First-principles data

Task: estimate the r²SCAN+rVV10 result for hexagonal K3 Mo1 S3 in #189.
Answer: density 2.65 g/cm³ and cohesive energy 3.66 eV/atom

Task: estimate the r²SCAN+U+rVV10 result for Mo2Cl9 in P1.
Answer: density 3.04 g/cm³ and energy above competing phases 34 meV/atom

Q: What does PBEsol give for PrAg4Zn in R3m?
A: The density is 9.36 g/cm³ and the states at Fermi level is 0.40 per eV per atom.

Q: What does PBE give for UFe2SiC in Cmcm?
A: The density is 10.00 g/cm³, the energy above competing phases is -39 meV/atom, the cohesive energy is 6.09 eV/atom and the states at Fermi level is 1.25 per eV per atom.